A Ga atom (bonded to 5 O at 1.86 to 2.00 Å) in amorphous Ga-Zn mixed oxide with a molar Ga-to-Zn ratio of 5:1 (defect-free, quenched sample 3) was studied in HSE06 on r²SCAN geometries (remark: such values missed their lab check; a learned potential made the glass), where its ⁷¹Ga QCC (C_Q) equals 21.9 MHz.

A cadmium interstitial in tungsten carbide (WC) (P-6m2, #187) was studied in PBEsol on r²SCAN geometries (remark: not checked against measurements; it pushes an atom of C off its site), where its E_sol(Cd) vs. bulk Cd equals 14.11 eV.

the aqueous cleavage of the Si-O bond of Si(C(CH3)3)(CH3)2-OSiH3 (a cluster model of a silylated oxide or low-k film) by HF2⁻ (3 further explicit waters, etchant at 1 mol/L, direct path with no adduct) was studied in r²SCAN-D4/SMD//B3LYP-D4 (remark: this method missed its lab check), where its ΔG(separated reactants → reactant complex) at 25 °C equals 24.5 kJ/mol, its relative free energy of the TS (Si-F formation, Si-O cleavage and H transfer, separated reactants = 0, 25 °C) equals 101.5 kJ/mol and its relative Gibbs energy of the post-reaction complex (25 °C, separated reactants as zero) equals 22.9 kJ/mol.

An H atom (of a hydroxyl; nearest O at 0.979 and 1.89 Å; its O has Ga at 2.00 Å (which has 6 O), In at 2.14 Å (6 O)) at interstitial H (charge +1; as a hydroxyl; nearest metals Ga at 2.5 Å, In at 2.5 Å, Ga at 2.7 Å, In at 2.7 Å and Ga at 3.0 Å) in amorphous In-Ga mixed oxide with a molar In-to-Ga ratio of 3:1 was studied in HSE06 on r²SCAN geometries (remark: such values missed their lab check, which had only other elements; a learned potential made the glass; includes a lasting rearrangement of the glass), where its quadrupolar coupling C_Q(²H) equals 0.250 MHz and its η (EFG) equals 0.10.

The reaction Si-Si + HCl → Si-Cl + H-Si of one molecule with one Si-Si bond in a-SiO_x with x = 1.5 (simulation cell: Si44O66) (at one 2.3 Å bond picked for a low transition state, with the attacked Si bonded to 2 O and 2 Si, and the leaving Si to 3 O and 1 Si at angles of 107°, 108° and 116° to the bond) was studied in r²SCAN+rVV10 (remark: this method missed its lab check on reaction energies; the glass is a bond-switching model), where its net reaction energy E_rxn (reference: molecule in vacuum and empty glass matrix, negative values favorable) equals -0.27 eV.

The complex formed by oxygen-site fluorine and oxygen-site nitrogen in bixbyite scandia (charge -1, C1 symmetry, atom: the defect's N, with 4 Sc as neighbours) was studied in DFT (r2SCAN), where its on-site force constant along the stiffest axis (all other atoms fixed) equals 22.0 eV/Å², its on-site force constant along the intermediate principal axis (all other atoms fixed) equals 13.4 eV/Å² and its minimum principal value of the onsite force-constant tensor Φ_ii (all other atoms clamped) equals 11.4 eV/Å².

Mn substituting for Ti at the coincidence interface of C54 TiSi2(001) with bcc Ta(110) (one solute atom per 1.18 nm², matched at 6:15 surface cells, rotated by 10.7°, Ta strained by 1.6% and 0.2%, with a the shortest axis and c the longest) was studied in DFT (r2SCAN) (remark: this method missed its lab check; an idealized interface, with no sites tried inside the Ta; the conductor would break within itself first), where its change in ideal work of separation per segregant atom, Rice-Wang thermodynamic model, segregant on the TiSi2 fracture surface (negative if embrittling) equals -0.23 eV and its ΔW_sep/A, solute on the TiSi2 fracture surface equals -0.03 J/m2.

bond-breaking attack by aqueous F⁻, with NH4⁺ present, on the Si–O bond of the low-k SiOCH model cluster Si(CH3)2(OH)–OSiH3 (3 further explicit waters, etchant at 1 mol/L, its parts already together, associative path) was studied in ωB97M-V/C-PCM//B3LYP-D4 (remark: this method missed its lab check), where its Δ‡G at 25 °C (greatest increase from the reactants or any preceding local minimum) equals 71.3 kJ/mol and its log10 of the Eyring rate constant per bond (s⁻¹) at 25 °C and 1 M preassociated etchant equals 0.3.

Within RPBE//rev-vdW-DF2, SiH2Cl2 on Si-terminated C54 TiSi2(111) with 15.4 preadsorbed F atoms per nm² (1.36 nm² cell) (remark: the same calculation in rev-vdW-DF2 missed its lab check on clean surfaces; the surface itself rearranges; the layer rearranges into a lower form than its reference; an adsorbed state may be short-lived; may include a further rebuilding of the surface; it binds differently on the clean surface) is found to have an adsorption energy relative to that on the clean surface (positive = destabilized) of -0.17 eV.

Within r²SCAN+rVV10, a shorted capacitor of wurtzite Al0.67Sc0.33N (0001) on Al(111) and under Ru(0001) (8 cation planes thick, ordered alloy with zigzag chains of the rarer cation, fcc Al and hcp Ru strained to fit the film, abrupt single-domain model, polarized toward the top interface, planes counted from the interface that the polarization points away from) (remark: not checked against measurements; an electrode reconstructed) is found to have a local density of states at the Fermi energy in cation plane 1 of 0.026 per eV per cation, a local density of states at the Fermi energy in cation plane 2 of 0.0030 per eV per cation, a local density of states at the Fermi energy in cation plane 3 of 0.00043 per eV per cation, a local density of states at the Fermi energy in cation plane 4 of 9.7e-05 per eV per cation, a local density of states at the Fermi energy in cation plane 5 of 0.00034 per eV per cation and a local density of states at the Fermi energy in cation plane 6 of 0.0013 per eV per cation.

Within HSE06-D3(BJ)//r²SCAN+rVV10 with a CCSD(T) cluster correction, the reaction CH3(g) + H* → CH4(g) (abstraction by a radical) at a surface Ge atom on hydrogen-covered germanium (001) 2×1 surface (2.56 nm² cell) (remark: not checked against measurements) is found to have an E_ads of the unreacted molecule (negative = bound) of -0.16 eV, an energy of the separated products relative to the separated reactants of -1.54 eV, an E_rxn with the gaseous product still adsorbed, relative to the separated reactants of -1.69 eV and an energy of desorption of the gaseous product of 0.15 eV.

Ga on Si's site near the interface of amorphous SiO2 on amorphous InGaZnO4 (1.3 Å into the amorphous SiO2 from interface 1, at a site bonded to 4 O) was studied in HISS (remark: one site in one model; involves a charge at which the stack's own anions bond to each other; the same calculation in HSE06 missed its lab check), where its U_eff (q = 0) equals -0.67 eV.

Within r²SCAN-D4//ωB97X-D3(BJ) (ωB97X-V for some structures), the entrance-channel complex of the gas-phase ReCl5 + SiH2Cl2 → Re(SiHCl2)Cl4 + HCl silylation (triplet) (remark: not checked against measurements; strong spin-orbit coupling is left out) is found to have a relative enthalpy at 298 K (vs. separated reactants) of -11.6 kJ/mol.

Within RPBE on r²SCAN geometries, one impact of a neutral 25 eV Xe atom on initially bare Si(100), with buckled dimers (p(2×2)), after adding 10.2 Cl per nm² (incident along the normal, on a line that passes 1.55 Å from Cl 0.7 Å below the top and 1.81 Å from Cl 1.9 Å below the top, slab at 0 K) (remark: not checked against measurements; one trajectory, not a mean) is found to have a lasting change in total energy on going from the undisturbed target and free incident particle to the relaxed target plus any departed particles at rest of 3.16 eV.

Within rev-vdW-DF2//r²SCAN+rVV10, Si2H6 adsorbed on GaN(0001), with OH on three in four of the top Ga atoms and H2O on the rest (coverage 0.95 per nm², intact) (remark: not checked against measurements; the slab has an unscreened polarization field; the surface is metastable, as it has a lower form) is found to have an energy of adsorption, negative when adsorption is favorable of -0.26 eV.

Within HSE06 on r²SCAN+rVV10 geometries, a 6-layer stack of BN in Ab Ca Ab Bc Ab Bc stacking (sites lettered from the bottom, anions in capitals) (remark: not checked against measurements) is found to have a layer 5 character of the conduction-band minimum (bottom layer = 1) of 14 % and a layer 6 character of the conduction-band minimum (bottom layer = 1) of 4 %.

The reaction SiH3* + H* → SiH2* + H2(g) (elimination from an adsorbed fragment; the group's H leaves with the other site's H) at two bonded surface atoms (In-H and N-SiH3) on otherwise bare InN(10-10) (1.61 nm² cell) was studied in r²SCAN+rVV10, where its ZPE correction to the reaction energy, with separated products as the final state equals -0.17 eV.

a wurtzite-type Al0.86B0.14N(0001) capacitor with N-terminated TiN(111) electrodes at zero bias (8 cation planes thick, ordered alloy with zigzag chains of the rarer cation, rock-salt TiN strained to fit the film, single domain) was studied in PBEsol on r²SCAN+rVV10 geometries (remark: the same calculation in r2SCAN+rVV10 missed its lab check; an electrode reconstructed; an interface reacted; includes any change in the interface's bonding), where its electron barrier with polarization pointing away from the electrode minus that with it pointing toward the electrode equals 0.04 eV.

A Zr atom (bonded to 6 O at 2.07 to 2.59 Å; 2.0 Å from the defect's centre; 6.1 Å into the orthorhombic Hf0.5Zr0.5O2 from the interface) at an O vacancy (charge -2; 4.5 Å into the orthorhombic Hf0.5Zr0.5O2 from the interface) in a stack of amorphous SiO2 with an orthorhombic Hf0.5Zr0.5O2(100) overlayer was studied in hybrid DFT (HSE06) (remark: one small model of the interface; the alloy is an ordered stand-in), where its IAO-derived net atomic charge q(Zr) in the ground state equals 1.13 e.

Within RPBE//rev-vdW-DF2, the elementary step CH3C(CH2)OH* → CH3C(CH)OH* + H* at the Al/Ru-terminated (110) surface of RuAl is found to have an E_TS − E_IS, with the adsorbed reactant as initial state of 0.20 eV and a transition-state energy relative to the gas-phase reactant of -0.07 eV.

one Na atom on free-standing graphene with a single C vacancy under 2% biaxial tensile strain was studied in HSE06+rVV10 on r²SCAN+rVV10 geometries (remark: the same calculation in r2SCAN+rVV10 missed its lab check), where its most favorable site energy, adatom on the perfect sheet as reference equals -1.34 eV.

A freestanding (100) thin film (t = 1.28 nm) of nickel monosilicide (NiSi) (Pnma, #62) (20 atomic layers, both faces Si-terminated and cut 0.87 Å above the next Ni layer, with 5.4 Cl atoms/nm² adsorbed in an ordered layer on the top face, 300 K, current along [001]) was studied in RPBE on rescaled r²SCAN geometries (remark: not checked against measurements), where its ballistic-limit G/W (chemical potential shift Δμ = -0.2 eV) equals 5.40 G₀/nm, its ballistic-limit G/W (chemical potential shift Δμ = -0.1 eV) equals 5.02 G₀/nm, its ballistic-limit G/W (chemical potential shift Δμ = +0.1 eV) equals 5.48 G₀/nm and its ballistic-limit G/W (chemical potential shift Δμ = +0.2 eV) equals 6.22 G₀/nm.

the reactant-side complex (gas-phase ligand exchange, WBr5 + SiH2I2 → WBr4I + SiH2BrI) (doublet) was studied in ωB97M-V//ωB97X-D3(BJ) (remark: not checked against measurements; strong spin-orbit coupling is left out), where its relative enthalpy at 298 K (vs. separated reactants) equals -9.2 kJ/mol.

Within DFT (r2SCAN), V_Ti-mediated Nb_Ti diffusion in hcp titanium (path: the lowest for long-range travel within one plane) is found to have a migration energy ΔE_m of 0.47 eV.

Within PBEsol on r²SCAN+rVV10 geometries, a shorted Pt(111)/w-Al0.67Sc0.33N(0001)/Pd(111) stack, listed bottom/film/top (8 cation planes thick, ordered alloy with zigzag chains of the rarer cation, fcc Pt and fcc Pd strained to fit the film, abrupt single-domain model, polarized away from the top interface) (remark: the same calculation in HSE06 missed its lab check) is found to have an electron injection barrier at the electrode from which the polarization points away of 1.72 eV, an electron injection barrier at the electrode to which the polarization points of 1.82 eV, a Φ_p (P pointing away from the interface) of 1.09 eV and a hole Schottky barrier height with polarization pointing toward the interface of 0.99 eV.

Within hybrid DFT (HSE06), the complex formed by oxygen-site nitrogen and indium-site titanium in bixbyite indium(III) oxide (charge +3, spin 1/2, on the In site with 6 O at a mean 2.19 Å, about C1 symmetry, nucleus: In with 5 O at 2.11 to 2.18 Å, 2.63 Å from the atom with the most spin) (remark: the isotropic part lacks core polarization) is found to have a ¹¹⁵In isotropic hyperfine constant of -39.4 MHz and a ¹¹⁵In anisotropic HF coupling A_aniso (A∥ = A_iso + 2A_aniso) of 6.96 MHz.

Within DFT (r2SCAN), a Zn atom (bonded to 4 O; 3.81 Å from the defect) at interstitial H (charge -1; as a hydroxyl; nearest metals In at 2.6 Å, Zn at 2.7 Å, In at 2.7 Å, Zn at 2.9 Å and Zn at 2.9 Å) in amorphous In-Zn mixed oxide with a molar In-to-Zn ratio of 1:3 (remark: such values missed their lab check; a learned potential made the glass; it may ionize in a larger cell; metals trap two of the electrons, and in HSE06 such forms are almost never as stable as charge +1; includes a lasting rearrangement of the glass) is found to have a ⁶⁷Zn NQCC (C_Q) of 21.9 MHz and a η (EFG) of 0.20.

the transition state of the gas-phase protolysis RuO(OH)2F2 + H2O → RuO(OH)3F + HF (singlet path) was studied in ωB97X-D3(BJ), where its breaking ruthenium–fluorine bond distance equals 2.17 Å, its Mayer bond order of the scissile ruthenium–fluorine bond equals 0.45, its breaking hydrogen–oxygen bond distance equals 1.15 Å, its Mayer bond order of the scissile hydrogen–oxygen bond equals 0.56, its d(Ru–O) of the forming bond equals 2.05 Å and its Ru–O Mayer bond order (forming bond) equals 0.64.

Gallium-site platinum in gallium phosphide (GaP) (charge +1, spin 1, about Cs symmetry, nucleus: Pt with 4 P at 2.31 to 2.34 Å, part of the defect and with the most spin) was studied in hybrid DFT (HSE06) (remark: transition-metal guests' couplings missed their lab check; the ground state is unsure; the orbital term is left out, and may be large), where its anisotropic ¹⁹⁵Pt hyperfine coupling constant b (A∥ = a + 2b) equals -116 MHz.

Within r²SCAN ΔSCF on r²SCAN+rVV10 geometries, an S atom (in OS; bonded to O, and to 2 O of the surface) of reacted SOCl2 (split into OS (on O and Zr), HCl (with H from the slab, on Zr) and Cl (on Zr)) on hydroxylated (-111) surface of monoclinic ZrO2 with 4.5 bridging OH groups per nm² (coverage 0.75 per nm²) (remark: its lab check passed, but had no case like this; other products may be lower) is found to have a S 2p3/2 core-level binding energy (CLBE, from the surface's pre-adsorption vacuum level, aligned to one measured peak) of 172.19 eV.

near-interface regular Zr–O bond, a-ZrO2 on a-Al2O3 (1.3 Å into the amorphous ZrO2 from interface 1, total charge 0, reaction: Zr-O + H2 → Zr-H + H-O) was studied in r²SCAN+rVV10 (remark: one path at one site in one model; not checked against measurements), where its forward reaction barrier equals 0.38 eV, its energy of the transition state relative to the final state equals 0.76 eV and its energy of reaction (final minus initial state) equals -0.38 eV.

The band of the O-H stretch of OH bonded to Hf and Si (one mode per cell) at the reacting site after the step O-H* + Hf(OEt)4 → O-Hf(OEt)3* + EtOH on OH-terminated α-cristobalite SiO2(101) with 4.9 single Si-OH groups per nm² (1.6 nm² cell) was studied in r²SCAN+rVV10 (remark: the product may have lower forms), where its average bond length for the stretching mode equals 0.969 Å and its longitudinal Cartesian force constant between the bonded atoms equals 46.1 eV/Å².